Crystal  Space group  System  Theory  Remark  Surface energy per unit area [J m-2]
(001)-oriented KCl2 surface  C2/m  8.8 Å film  DFT-LDA  doubtful: it includes the strain energy of another functional's geometry  0.29